Simulation summary

| compound | system | functional | remark | result |
|---|---|---|---|---|
| amorphous SiO2 with 4.1 OH per nm² | reaction [C2H3O2]* + Ru(chd)(CO)3 → [C2H3O2]Ru(chd)(CO)2* + CO (Ru(chd)(CO)3 = tricarbonyl(1,3-cyclohexadiene)ruthenium) at a full inhibitor layer of acetic acid (bound by AcOH + OH* → C2H3O2* + H2O; 3.4 per nm²), less one molecule per cell,, 1.45 nm² cell, gas at 10 Pa | transition-state theory on HSE06-D3(BJ)//r²SCAN+rVV10 | not checked against measurements; from a constrained structure, not a true saddle; one patch of a glass that a learned potential made; the slab has a lower form; with estimated vibrations | log10 of the net turnover frequency in s⁻¹ at 150 °C, neglecting competing reactions -14.2; log10 of the net turnover frequency in s⁻¹ at 250 °C, neglecting competing reactions -11.5; log10 of the net turnover frequency in s⁻¹ at 350 °C, neglecting competing reactions -9.6 |
| bare W(110) surface | reaction CHO2* → CHO* + O* at a full inhibitor layer of HCOOH (bound by HCOOH → CHO2* + ½ H2; 7.4 per nm²), 1.48 nm² of surface per supercell | transition-state theory on r²SCAN+rVV10 | this method missed its lab check on layers' densities and losses; a higher saddle may lie on the way; the loss may only thin the layer; the product can fall back, so it assumes a further step that takes 1 s; the products may lie far above their lowest places; with estimated vibrations | log10 of the net turnover frequency in s⁻¹ at 150 °C, neglecting competing reactions -18.8; log10 of the net turnover frequency in s⁻¹ at 250 °C, neglecting competing reactions -15.3; log10 of the net turnover frequency in s⁻¹ at 350 °C, neglecting competing reactions -12.9; log10 of the net turnover frequency in s⁻¹ at 450 °C, neglecting competing reactions -11.2 |
| amorphous Si3N4 with 4.3 NH2 and 4.3 NH per nm² | reaction N-H* + MoO2(acac)2 → N-MoO2(acac)* + Hacac (MoO2(acac)2 = bis(acetylacetonato)dioxomolybdenum) at a full inhibitor layer of acetylacetone (enol) (bound by Hacac + NH2* → C5H7O2* + NH3; 3.4 per nm²), 1.16 nm² cell, gas at 10 Pa | transition-state theory on r²SCAN+rVV10 | not checked against measurements; crowded by its periodic images; from a constrained structure, not a true saddle; its edge-sharing tetrahedra may be unusually reactive; one patch of a glass that a learned potential made; the final products' energy is unknown; the slab has a lower form; with estimated vibrations | log10 of the net turnover frequency in s⁻¹ at 150 °C, neglecting competing reactions -44.7; log10 of the net turnover frequency in s⁻¹ at 250 °C, neglecting competing reactions -36.8; log10 of the net turnover frequency in s⁻¹ at 350 °C, neglecting competing reactions -31.3 |
| amorphous Al₂O₃ film surface with an areal OH density of 7.2/nm² | reaction O-H* + Ru(EtCp)2 → O-Ru(EtCp)* + EtCpH (Ru(EtCp)2 = bis(ethylcyclopentadienyl)ruthenium) at a full inhibitor layer of acetic acid (bound by AcOH + OH* → C2H3O2* + H2O; 5.4 per nm²), less one molecule per cell,, 1.11 nm² slab cell, gas phase at 10 Pa | transition-state theory on ωB97M-V//r²SCAN+rVV10 | not checked against measurements; from a constrained structure, not a true saddle; one patch of a glass that a learned potential made; the reference layer relaxed to a lower form; the slab has a lower form; with estimated vibrations | log10 of the net turnover frequency in s⁻¹ at 150 °C, neglecting competing reactions -22.2; log10 of the net turnover frequency in s⁻¹ at 250 °C, neglecting competing reactions -18.4; log10 of the net turnover frequency in s⁻¹ at 350 °C, neglecting competing reactions -15.8 |
| bare Ru(0001) | reaction [C2H3O2]* + Ru(dmpd)2 → dmpd* + [C2H3O2]Ru(dmpd)* (Ru(dmpd)2 = bis(2,4-dimethylpentadienyl)ruthenium) at a full inhibitor layer of acetic acid (bound by AcOH → C2H3O2* + ½ H2; 7.6 per nm²), less one molecule per cell,, 1.57 nm² cell, gas at 10 Pa | transition-state theory on optB88-vdW//r²SCAN+rVV10 | not checked against measurements; from a constrained structure, not a true saddle; the final products' energy is unknown; with estimated vibrations | log10 of the net turnover frequency in s⁻¹ at 150 °C, neglecting competing reactions -56.3; log10 of the net turnover frequency in s⁻¹ at 250 °C, neglecting competing reactions -46.1; log10 of the net turnover frequency in s⁻¹ at 350 °C, neglecting competing reactions -39.1 |